MS1 predicts that NiTiZrHf in I4/mmm (remark: doubtful: it includes the strain energy of another functional's geometry) has an enthalpy of mixing ΔH_mix from the P4/mmm end members Hf₂TiNi and Zr₂TiNi of 2.361 meV atom⁻¹.